Simulation summary

With PBEsol, we obtain for C on O's site in a stack of monoclinic HfO$_2$(010) between TiN(001) electrodes (2.2 Å from the terminating plane of the electrode at interface 1, local bonding 3 Hf + 1 Ti, density per area 9.4×10¹³ cm⁻²) (remark: one site in one model; includes another atom's leaving its site; includes a wider rearrangement of the stack; not checked against measurements) a formation energy at the electrode's Fermi level (against graphite and O2 molecules) of 4.85 eV.